Calculated properties

Crystal & Case & Theory & Remark & Thermochemical threshold energy at 0 K [eV] \\
\hline
gas-phase EI fragmentation MnO2F + e⁻ → [MnOF]⁺ + O + 2e⁻ & - & ωB97M-V//ωB97X-D3(BJ) & not checked against measurements; unsure, as CCSD(T) disagrees; a ground state's spin is unsure; spin-contaminated & 13.57 \\
gas-phase dissociative ionization e⁻ + SeH(NMe2) → Se(NMe2) + H⁺ + 2 e⁻ & - & B2GP-PLYP-D3(BJ)//ωB97X-D3(BJ) & not checked against measurements & 16.19 \\
gas-phase dissociative electron attachment e⁻ + HfH(NMe2) → HfH⁻ + NMe2 & - & B2GP-PLYP-D3(BJ)//ωB97X-D3(BJ) & not checked against measurements; the spin-orbit correction may lower a closed shell slightly too much & 3.99 \\
gas-phase dissociative ionization e⁻ + SnMe(OH)2 → Sn(OH)2⁺ + CH3 + 2 e⁻ & - & ωB97M-V//ωB97X-D3(BJ) & not checked against measurements & 10.26 \\
gas-phase dissociative ionization e⁻ + IrCp(CO)(CNMe) → Ir(CO)(CNMe) + Cp⁺ + 2 e⁻ & CNMe: methyl isocyanide & PBE0-D3(BJ)//ωB97X-D3(BJ) & not checked against measurements & 12.10 \\
gas-phase dissociative ionization e⁻ + AlF3(PMe3) → AlF2(PMe3) + F⁺ + 2 e⁻ & - & ωB97M-V//ωB97X-D3(BJ) & not checked against measurements & 24.57 \\
gas-phase dissociative electron attachment e⁻ + GaMe2(iBu) → GaMe2⁻ + iBu & - & B2GP-PLYP-D3(BJ)//ωB97X-D3(BJ) & not checked against measurements & 2.15 \\
gas-phase electron-impact dissociative ionization ReF3 + e⁻ → F⁺ + ReF2 + 2e⁻ & - & CCSD(T)//ωB97X-D3(BJ) & not checked against measurements & 21.82 \\
gas-phase dissociative ionization e⁻ + Ga(NHMe) → Ga + NHMe⁺ (rearranged) + 2 e⁻ & - & CCSD(T)//ωB97X-D3(BJ) & not checked against measurements & 9.35 \\
electron-attachment-induced fragmentation of vapor-phase Ti(O)H into TiO⁻ and neutral H & - & r²SCAN-D4//ωB97X-D3(BJ) & not checked against measurements & 1.44 \\
F⁻ formation from gaseous NbF2 by electron-induced ion-pair dissociation, leaving NbF⁺ & - & PBE0-D3(BJ)//ωB97X-D3(BJ) & not checked against measurements & 10.61 \\
gas-phase dissociative electron attachment e⁻ + PH2Me → PHMe⁻ + H & - & ωB97M-V//ωB97X-D3(BJ) & not checked against measurements & 2.58 \\
electron-induced dipolar dissociation of gaseous Ir(SiH3)(CO) into Ir(CO)⁺ and SiH3⁻ & - & PBE0-D3(BJ)//ωB97X-D3(BJ) & not checked against measurements; includes a large, rough spin-orbit shift & 10.07 \\
gas-phase dissociative electron attachment e⁻ + n-C4F9 → 1-C4F8 + F⁻ & parent molecule: nonafluorobutyl radical & ωB97M-V//ωB97X-D3(BJ) & not checked against measurements & -0.90 \\
gas-phase dissociative electron attachment e⁻ + AlMe2(dmp) → AlMe(dmp) + CH3⁻ & dmp: 3-dimethylaminopropyl & PBE0-D3(BJ)//ωB97X-D3(BJ) & not checked against measurements & 3.57 \\
gas-phase EI fragmentation LaOCl + e⁻ → [LaO]⁺ + Cl + 2e⁻ & - & B2GP-PLYP-D3(BJ)//ωB97X-D3(BJ) & not checked against measurements & 10.19 \\
the gas-phase ion-pair formation e⁻ + H2NO → HNO⁺ + H⁻ + e⁻ & - & ωB97M-V//ωB97X-D3(BJ) & not checked against measurements & 12.13 \\
the gas-phase dissociative ionization e⁻ + SiMe3(CH2Ph) → SiMe3 + CH2Ph⁺ + 2 e⁻ & - & PBE0-D3(BJ)//ωB97X-D3(BJ) & not checked against measurements & 10.55 \\
gas-phase dissociative electron attachment e⁻ + SnCl(OEt) → Sn(OEt) + Cl⁻ & - & r²SCAN-D4//ωB97X-D3(BJ) & not checked against measurements & 0.64 \\
the gas-phase ion-pair formation e⁻ + GaH2(NMe2) → GaH2⁺ + NMe2⁻ + e⁻ & - & r²SCAN-D4//ωB97X-D3(BJ) & not checked against measurements & 9.98 \\
gas-phase electron-impact dissociative ionization TiCl3 + e⁻ → Cl⁺ + TiCl2 + 2e⁻ & - & CCSD(T)//ωB97X-D3(BJ) & not checked against measurements & 17.46 \\
electron-attachment-induced fragmentation of vapor-phase TiHCl into TiCl⁻ and neutral H & - & r²SCAN-D4//ωB97X-D3(BJ) & not checked against measurements & 1.80 \\
gas-phase ion-pair formation e⁻ + AlMeBr → AlBr⁺ + CH3⁻ + e⁻ & - & CCSD(T)//ωB97X-D3(BJ) & not checked against measurements & 10.45 \\
the gas-phase dissociative ionization e⁻ + TiCl4(SMe2) → TiCl4 + Me2S⁺ + 2 e⁻ & - & B2GP-PLYP-D3(BJ)//ωB97X-D3(BJ) & not checked against measurements & 9.12 \\
gas-phase dissociative electron attachment e⁻ + SbH2(SiMe3) → SbH(SiMe3) + H⁻ & - & ωB97M-V//ωB97X-D3(BJ) & not checked against measurements & 2.01 \\
gas-phase EI fragmentation WF2Cl2 + e⁻ → [WF2Cl]⁺ + Cl + 2e⁻ & - & CCSD(T)//ωB97X-D3(BJ) & not checked against measurements; a ground state's spin is unsure & 12.04 \\
gas-phase electron-impact dissociative ionization HfF(OH)3 + e⁻ → F⁺ + Hf(OH)3 + 2e⁻ & - & CCSD(T)//ωB97X-D3(BJ) & not checked against measurements & 24.26 \\
gas-phase dissociative electron attachment e⁻ + Ir(Me-amd)(cod) → Ir(cod) + Me-amd⁻ & Me-amd: N,N'-dimethylacetamidinato, cod: 1,5-cyclooctadiene & B2GP-PLYP-D3(BJ)//ωB97X-D3(BJ) & not checked against measurements & 3.31 \\
the gas-phase dissociative electron attachment e⁻ + TaO(OMe)3 → Ta(OMe)3⁻ + O & - & ωB97M-V//ωB97X-D3(BJ) & not checked against measurements & 8.19 \\
gas-phase dissociative electron attachment e⁻ + TaCl4(dmae) → TaCl4⁻ + dmae & dmae: 2-dimethylaminoethoxo & B2GP-PLYP-D3(BJ)//ωB97X-D3(BJ) & not checked against measurements; the double hybrid and the other functionals disagree; a ground state's spin is unsure & 3.57 \\
gas-phase dissociative ionization e⁻ + Ir(EtCp)(C2H4)2 → Ir(C2H4)2 + EtCp⁺ + 2 e⁻ & - & B2GP-PLYP-D3(BJ)//ωB97X-D3(BJ) & not checked against measurements; a ground state's spin is unsure & 11.91 \\
gas-phase dissociative electron attachment e⁻ + CuCp(NCMe) → CuCp⁻ + MeCN & NCMe: acetonitrile & B2GP-PLYP-D3(BJ)//ωB97X-D3(BJ) & not checked against measurements; a structure keeps a stray imaginary mode & 0.84 \\